Calculated properties

crystal; system; method; remark; transition level above valence band of monolayer WSe2 (0/-1) [eV]; transition level above valence band of monolayer WSe2 (-1/-2) [eV]
Se vacancy near the interface of amorphous HfO2 on monolayer WSe2; 1.6 Å into the monolayer WSe2 from interface 1; HSE06+D3(BJ); "one site in one model; this method missed its lab check"; 1.13; 1.66